When Hf4TaW3Si4 in I-42m (-2.25% biaxial strain in the (001) plane, other dimensions held) is calculated with DFT-LDA (remark: doubtful), the density of electronic states g(E) within roughly 0.4 eV on either side of the Fermi level is 0.455 states/eV per atom.
When YNi4Ge in Cmmm is calculated with DFT (r2SCAN), the density of electronic states g(E) within roughly 0.4 eV on either side of the Fermi level is 0.650 states/eV per atom and the Γ-point frequency of the computational cell's topmost phonon branch is 311.6 1/cm.